At the r²SCAN level, barium gold gallium germanide (Ba₂Au₄Ga₃Ge) [P4̄m2] shows a resistivity–mean free path product along the worst axis of 48.5 ×10⁻¹⁶ Ω m².

At the r²SCAN level, Ti2Pt3Cu3 [R32] shows a resistivity–mean free path product along the worst axis of 31.7 ×10⁻¹⁶ Ω m².

According to r²SCAN, magnesium iridium boride (Mg₄Ir₂B₃) [C2/m] has a resistivity–mean free path product along the worst axis of 25.6 ×10⁻¹⁶ Ω m².

At the r²SCAN level, intermetallic Zr₈In [I4/mmm] shows a resistivity–mean free path product along the worst axis of 19.9 ×10⁻¹⁶ Ω m².